## hydroxylated α-cristobalite SiO$_2$(101) with 4.9 single silanols per nm², reaction O-Co(C5H5)* + HCOOH → O-Co(O2CH)* + CpH (co-reactant's ligand exchange; following O-H* + CoCp2 → O-Co(C5H5)* + CpH; the grafted Co is bonded to one O and one OH of the surface), cell cross-section 1.63 nm² parallel to the surface
r2SCAN+rVV10 results
remark: its electronic state is in doubt; the reference surface isn't in its lowest form
zero-point correction to the activation barrier (from the adsorbed state): -0.17 eV
zero-point correction to the transition-state energy (relative to the separated reactants): -0.09 eV
zero-point correction to the adsorption energy before reaction: 0.08 eV
zero-point correction to the reaction energy (from the separated reactants to the separated products): -0.03 eV

## amorphous Si$_2$N$_2$O surface with 1.7 NH$_2$/nm², 3.4 OH/nm² and 3.4 NH/nm², etch step (*NH)2(*O)SiF + HF(g) + NH3(g) → (*NH)(*O)SiF2 + *NH2 + NH3(g) (HF breaking the Si-N back bond, with NH3 as the proton's relay), Si site with initial bond lengths Si–F 1.59 Å, Si–O 1.64 Å, Si–N 1.69 and 1.71 Å, 1.71 Å bond cleaved, 1.18 nm² cell
r2SCAN+rVV10 results
remark: a proton is already shared or passed in the adsorbed state; one patch of a glass that a learned potential made; one site of one small amorphous model; the surface is metastable, as it has a lower form
zero-point correction to the activation barrier (from the adsorbed state): 0.03 eV
zero-point correction to the co-adsorption energy of both molecules before reaction: 0.13 eV

## chlorinated rutile TiO$_2$(110) (2.6 terminal Cl/nm², 2.6 bridging Cl/nm²), etch step *TiCl2 + *O + HF(g) + H2O(g) → *TiCl2-F + *O-H + H2O(g), where F is shared with Ti (HF splitting its H-F bond over TiCl2 and O, with H2O as the proton's relay), initial bond lengths of one Ti at the site: Ti–O 1.83, 1.84, 1.96, 2.01 Å and Ti–Cl 2.47, 2.50 Å, 1.15 nm² cell
r2SCAN+rVV10 results
remark: includes the strain of a crowded layer; sensitive to the slab's thickness; the saddle covers only a later part of the step
zero-point correction to the activation barrier (from the adsorbed state): 0.00 eV
zero-point correction to the transition-state energy (relative to the separated reactants): 0.16 eV

## H-passivated Si(100)-(2×1), each dimer atom bonded to one H, reaction Si-H* + Cu(dmap)2 → Si-Cu(dmap)* + Hdmap (ligand exchange on a hydrogen-ended surface; dmap = 1-dimethylamino-2-propoxo), cell cross-section 1.18 nm² parallel to the surface
r2SCAN+rVV10 results
remark: crowded by its periodic images; the saddle may be that of another motion
zero-point correction to the activation barrier (from the adsorbed state): 0.05 eV
zero-point correction to the transition-state energy (relative to the separated reactants): 0.05 eV

## ScF3(100) at its fivefold site, ligand transfer F* + BCl3 → Cl* + BFCl2, which hands Cl to a top Sc atom (originally bonded to 5 F; already with 1 Cl in place of as many F), 1.62 nm² cell
r2SCAN+rVV10 results
remark: other bonds change too; the saddle covers only part of the step; the saddle may be that of another motion
zero-point correction to the activation barrier (from the adsorbed state): -0.04 eV
zero-point correction to the transition-state energy (relative to the separated reactants): 0.01 eV

## amorphous-phase HfOF$_2$, ligand transfer F* + Al(CH3)3 → CH3* + AlF(CH3)2, which hands CH3 to a top Hf atom (originally bonded to 6 F), simulation cell with a 1.39 nm² cross-section parallel to the surface
r2SCAN+rVV10 results
remark: one site of one small amorphous model
zero-point correction to the activation barrier (from the adsorbed state): -0.01 eV
zero-point correction to the transition-state energy (relative to the separated reactants): 0.08 eV
zero-point correction to the adsorption energy before reaction: 0.09 eV
zero-point correction to the reaction energy (from the separated reactants to the separated products): -0.01 eV

## otherwise clean AlAs(110) surface, reaction CH3* → CH2* + H* (decomposition of an adsorbed fragment; the group's H moves to a surface Al atom that is two bonds from its site, and its C atom bonds to a surface As atom that is bonded to its site) at two bonded surface atoms (Al-CH3 and As-H), calculated in a cell of 1.36 square nanometers
r2SCAN+rVV10 results
zero-point correction to the activation barrier: -0.16 eV
zero-point correction to the reaction energy: -0.06 eV

## adsorbate-free Ge(001)-(2×1), reaction GeH3C4H9(g) → GeH2C4H9* + H* (dissociative adsorption) at the two atoms of one dimer (bare Ge and bare Ge), cell cross-section 2.56 nm² parallel to the surface
r2SCAN+rVV10 results
zero-point correction to the activation barrier (from the adsorbed state): -0.04 eV
zero-point correction to the transition-state energy (relative to the separated reactants): -0.06 eV
zero-point correction to the adsorption energy before reaction: -0.01 eV
zero-point correction to the reaction energy (from the separated reactants to the product): 0.01 eV